Calculated properties

DFT-r2SCAN run on Co3PdNi(001) slab [Cmcm], 8.1 Å thick finished: vacuum work function = 4.82 eV
HSE12s run on CrRh2Co(100) slab [I4/mmm], 7.4 Å thick finished: vacuum work function = 4.39 eV
DFT-r2SCAN run on NbRuP(001) slab [Pnma], 14.3 Å thick finished: vacuum work function = 3.96 eV
r2SCAN+rVV10 run on α-molybdenum diboride(11-20) slab, 6.0 Å thick finished: vacuum work function = 5.38 eV
DFT-PBEsol run on Ta2Te3, 2D sheet finished: vacuum work function = 4.34 eV
DFT (LDA) run on Sr2Ga3(001) slab [Cmcm], 6.5 Å thick finished: vacuum work function = 2.62 eV
DFT-PBEsol run on In2VO5 [Cmcm], (001) surface, 15.4 Å film finished: vacuum work function = 5.14 eV
DFT (LDA) run on NpFe2Ge2 [I4/mmm], (100) surface, 4.0 Å film finished: vacuum work function = 4.53 eV
DFT-PBEsol run on Sc3CoIn2 [P4/mmm], (110) surface, 4.5 Å film finished: vacuum work function = 3.64 eV
r2SCAN+rVV10 run on MgTi2Mo(110) slab [P4/mmm], 6.8 Å thick finished: vacuum work function = 4.31 eV
DFT-PBEsol run on Ca2Cu3Ga(10-10) slab [P63/mmc], 9.2 Å thick finished: vacuum work function = 2.57 eV
DFT-HSE06 run on Mg2Zn3Al2, thin (010)-oriented layer, slab thickness of about 10 Å, indexed in the ordered cell, Mg atoms nearest the surface replaced with Ag (remark: doubtful) finished: vacuum work function = 4.35 eV
DFT-PBEsol run on LaIrAl2(11-20) slab [R3m], 6.5 Å thick finished: vacuum work function = 3.83 eV
DFT-PBEsol run on IrCu, (100) film, about 11 Å thick ({111} on the underlying cubic axes), with Pt for the outermost Cu finished: vacuum work function = 5.69 eV
DFT-HSE06 run on VMn3Te8, Cr substituting for Mn in a sheet, 1 in 9 finished: vacuum work function = 5.37 eV
DFT-r2SCAN run on Cr2Rh5, thin (001)-oriented layer, approximately 10 Å in thickness, {11-23}-oriented in the parent hexagonal frame, gold in place of the outermost rhodium (remark: doubtful) finished: vacuum work function = 4.62 eV
DFT-HSE06 run on NbIr2Cu, thin (100)-oriented layer, ~8 Å thick ({110} of the parent tetragonal lattice) finished: vacuum work function = 4.44 eV
DFT-r2SCAN run on InAlAsSb [Pmmn], (100) surface, 22.5 Å film finished: vacuum work function = 4.21 eV
DFT (LDA) run on CuIn3 [P21/m], (110) surface, 3.5 Å film finished: vacuum work function = 4.22 eV
DFT-PBEsol run on PdSeI2 [P-1], (010) surface, 12.8 Å film finished: vacuum work function = 5.55 eV
DFT-HSE06 run on LaScIn(100) slab [P4/nmm], 9.4 Å thick finished: vacuum work function = 2.94 eV
DFT-HSE06 run on Ba4SnP [P4/mmm], (101) surface, 18.2 Å film finished: vacuum work function = 1.69 eV
DFT-PBEsol run on Ru2PtAl3, thin (101)-oriented layer, ≈11-Å-thick layer, film plane {310} in the underlying cubic frame, outermost Al exchanged for Cu finished: vacuum work function = 4.47 eV
r2SCAN+rVV10 run on ordered NiGa0.8Al0.2(101) slab [P4/mmm], 8.5 Å thick finished: vacuum work function = 4.74 eV